{"formula": "gas-phase ligand exchange Cu(P(CH3)3)Cp + Al(CH3)3 → Cu(P(CH3)3)(CH3) + Al(CH3)2Cp", "xc": "transition-state theory with Eckart tunneling on ωB97M-V//ωB97X-D3(BJ)", "remark": "not checked against measurements; in ωB97M-V at 300 °C it's limited by the products' separation, so only an upper bound; overstated, as the saddle lies below the reactants", "high-pressure-limit log₁₀(reaction efficiency per collision) at 100 °C": -8.7, "high-pressure-limit log₁₀(reaction efficiency per collision) at 200 °C": -6.8, "high-pressure-limit log₁₀(reaction efficiency per collision) at 300 °C": -5.6, "high-pressure-limit log₁₀(reaction efficiency per collision) at 400 °C": -4.9}
{"formula": "16-formula-unit anatase TiO2 cell containing 1 substitutional Nd_Ti and 1 interstitial H_i", "case": "lowest-energy configuration found, zero stress", "xc": "HSE06 on r2SCAN+rVV10 geometries", "remark": "the same calculation in r2SCAN+rVV10 missed its lab check; the rutile cell is partly reconstructed; the rutile cell can't hold a distortion that may lower it; the frozen 4f shell biases this method; these methods wrongly put other TiO2 phases below rutile", "energy with the rutile phase taken as zero [meV per formula unit]": -89.7}
{"formula": "cubic In2O3", "case": "tin–magnesium complex (Sn_In–Mg_In), charge state 0, In site with 6 O neighbours at 2.13–2.23 Å and In site with 6 O neighbours at 2.18 Å", "xc": "r²SCAN", "remark": "such values missed their lab check", "initial-state O 1s ΔBE referenced to the defect-free host (1 atom, distance to defect center 3.6 Å, algebraic minimum over 2 nonequivalent sites at that distance) [eV]": -0.55, "oxygen 1s initial-state chemical shift in binding energy, referenced to the perfect lattice and averaged over the 2 atoms in the higher-valued of 2 distinct sets lying 3.6 Å from the centre of the defect [eV]": 0.33}
{"formula": "monoclinic InGaZnO4", "sg": "P2/m", "case": "tin–nitrogen complex (Sn_Ga–N_O), cation-ordered structure, O site coordinated by 2 Ga + 2 Zn, average distance 2.03 Å, total magnetic moment 1 μB for q = +1 and 0 μB for q = 0, metastable configuration for q = 0", "xc": "HISS", "remark": "such barriers missed their lab check, and real ones can be far lower", "classical barrier to electron trapping by the defect in charge state +1, from configuration-coordinate curves [eV]": 0.13, "Marcus-theory energy barrier to electron capture, initial charge +1 [eV]": 0.13, "Eb,p (classical, CC diagram, q = 0 before capture) [eV]": 0.22, "nonradiative hole capture barrier in the Marcus approximation, charge state 0 before capture [eV]": 0.11}